Within r²SCAN, KNaSnF6 (P312) is found to have an electron DOS effective mass of 0.74 m_e, an effective density of states at the conduction band edge at 300 K of 1.6e+19 cm⁻³, an energy difference between the first and second conduction bands of 4.11 eV, a density of states effective mass of holes of 36 m_e, a VB effective density of states at 300 K of 5.5e+21 cm⁻³ and an E(VB) − E(VB−1) of 0.00 eV.